{"compound": "Y4InN3", "space_group": "P63/mmc", "method": "DFT (r2SCAN)", "shear modulus [GPa]": 79, "Young's modulus [GPa]": 194}
{"compound": "Sc3GeSe2", "space_group": "Immm, No. 71", "method": "DFT (r2SCAN)", "shear modulus [GPa]": 57, "Young's modulus [GPa]": 140}
{"compound": "strontium thioaluminate (SrAl2S4)", "space_group": "Cccm, No. 66", "method": "DFT (r2SCAN)", "volume [Å³ per atom]": 23.7}
{"compound": "tricalcium uranate (Ca3UO6)", "space_group": "P21/c, No. 14", "method": "hybrid DFT (HSE06)", "calculated least direct gap [eV]": 4.11}
{"compound": "RuZnLaSrO6", "space_group": "Pc, No. 7", "method": "DFT (r2SCAN)", "net moment [μB per atom]": 0.00}
{"compound": "Ni2Mn3O8", "space_group": "Pmn21", "method": "r2SCAN+U, with HSE06's ε∞", "static permittivity": 12.6}
{"compound": "In3MgSr4", "space_group": "R-3m, No. 166", "method": "DFT (r2SCAN)", "net moment [μB per atom]": 0.00}
{"compound": "CaI2", "space_group": "P-3m1", "method": "r2SCAN with the gap of HSE06, with independent particles", "highest principal refractive index at 1310 nm": 1.98}
{"compound": "Sn2K2S3", "space_group": "I213, No. 199", "method": "r2SCAN+rVV10", "calculated band gap [eV]": 1.21}
{"compound": "AlNd3Ge3", "space_group": "Cmcm, No. 63", "method": "DFT (r2SCAN)", "density [g/cm³]": 6.78, "energy above competing phases [meV/atom]": 32, "states at Fermi level [per eV per atom]": 0.51}
{"compound": "Bi3O2S3", "space_group": "I4/mmm", "method": "DFT (r2SCAN)", "net moment [μB per atom]": 0.00}
{"compound": "Cu6Pd12Te", "space_group": "R-3, No. 148", "method": "hybrid DFT (HSE06)", "calculated band gap [eV]": 0.00}
{"compound": "TaCuRb2Se4", "space_group": "Fddd, No. 70", "method": "DFT (r2SCAN)", "density [g/cm³]": 4.81, "energy above competing phases [meV/atom]": -11, "cohesive energy [eV/atom]": 4.07}
{"compound": "Th5AsS4", "space_group": "Immm, No. 71", "method": "DFT (r2SCAN)", "energy of formation [eV per atom]": -1.95}
{"compound": "InAg6", "space_group": "R-3, No. 148", "method": "DFT (r2SCAN)", "energy of formation [eV per atom]": 0.01}
{"compound": "CuNi3O6", "space_group": "Cmmm", "method": "Meep, on r2SCAN", "wire-grid extinction ratio at 248 nm [dB]": 19.4, "wire-grid transmittance at 248 nm [%]": 42}